Computed values

Calculations on Ca₂SrSe₃ [P3̄m1] with DFT-LDA (remark: without LO-TO splitting) yield a highest zone-center phonon of 257 cm⁻¹.
Calculations on In3GaSe2S2 [R3m] with PET-OMat-S+D3(BJ) (machine-learned potential) (remark: without LO-TO splitting) yield a highest zone-center phonon of 284 cm⁻¹.
With HISS, we obtain for Bi₃K₃Te₂SSe₃ [Cm] (remark: without LO-TO splitting) a highest zone-center phonon of 238 cm⁻¹.
With GGA-PBEsol, we obtain for NiIr5 [P-6m2] (remark: without LO-TO splitting) a highest zone-center phonon of 261 cm⁻¹.
With GGA-PBEsol, we obtain for Al₂InNAs₂ [I4̄m2] (+3% biaxial strain parallel to (001)) (remark: without LO-TO splitting) a highest zone-center phonon of 405 cm⁻¹.
Calculations on BiInTi₆ [P6̄m2] with HISS (remark: without LO-TO splitting) yield a highest zone-center phonon of 286 cm⁻¹.
With HSE, we obtain for BaNaRb₂F₆ [Fm3̄m] (remark: without LO-TO splitting) a highest zone-center phonon of 370 cm⁻¹.
Calculations on GaIn₂AsSb₂ [P3m1] (+1.5% biaxial strain parallel to (0001)) with GGA-PBEsol (remark: without LO-TO splitting) yield a highest zone-center phonon of 208 cm⁻¹.
Calculations on Ag₅Pt [Cmmm] with HSE (remark: without LO-TO splitting) yield a highest zone-center phonon of 166 cm⁻¹.
With HISS, we obtain for dimolybdenum nitride (Mo₂N) [R3̄m] (remark: without LO-TO splitting) a highest zone-center phonon of 687 cm⁻¹.
Calculations on Al₃TlP₄ [P3m1] with GFN1-xTB (tight binding) (remark: without LO-TO splitting) yield a highest zone-center phonon of 413 cm⁻¹.
With r²SCAN, we obtain for In₄CdAs₄Se [R3m] (remark: without LO-TO splitting) a highest zone-center phonon of 225 cm⁻¹.
With PET-OMat-S (machine-learned potential), we obtain for AuAg₂Pt₃Ca₃Sr₃ [C2] (+1.2% biaxial strain parallel to (100)) (remark: without LO-TO splitting) a highest zone-center phonon of 173 cm⁻¹.
Calculations on GaNb [Cmcm] with HSEsol (remark: without LO-TO splitting) yield a highest zone-center phonon of 312 cm⁻¹.
Calculations on ZrZnCu₂Se₄ [I4̄2m] (+3% shear deformation between [001] and [100]) with GGA-PBEsol (remark: without LO-TO splitting) yield a highest zone-center phonon of 262 cm⁻¹.
With MACE-MPA-0 (machine-learned potential), we obtain for ScAl₃O₆ [R3̄] (remark: without LO-TO splitting) a highest zone-center phonon of 771 cm⁻¹.
With GGA-PBEsol, we obtain for CsCl3 [R-3m] (on the lattice of CsBr3) (remark: without LO-TO splitting) a highest zone-center phonon of 261 cm⁻¹.
Calculations on L10 VIr [P4/mmm] with HSE (remark: without LO-TO splitting) yield a highest zone-center phonon of 258 cm⁻¹.
With HSE, we obtain for ThSi2-type yttrium disilicide (uniaxially strained by +1.5% along [100]) (remark: without LO-TO splitting) a highest zone-center phonon of 439 cm⁻¹.
Calculations on VYS₄ [I4₁/a] with GGA-PBEsol (remark: without LO-TO splitting) yield a highest zone-center phonon of 461 cm⁻¹.
Calculations on SnIn₂S [I4̄2d] (+0.75% biaxial strain parallel to (001)) with DFT-LDA (remark: without LO-TO splitting) yield a highest zone-center phonon of 236 cm⁻¹.
Calculations on AlAgTi [P6₃/mmc] with MACE-MPA-0 (machine-learned potential) (remark: without LO-TO splitting) yield a highest zone-center phonon of 301 cm⁻¹.
With HSE, we obtain for MgCuAgSc [F4̄3m] (remark: without LO-TO splitting) a highest zone-center phonon of 248 cm⁻¹.
With r²SCAN, we obtain for NaCu2PSe4 [I-42m] (remark: without LO-TO splitting) a highest zone-center phonon of 384 cm⁻¹.